crystal  symmetry  case  functional  atomic volume [A^3/atom]
B20 CoSi  P2_13  (110) in-plane biaxial strain of -3%  r2SCAN  10.1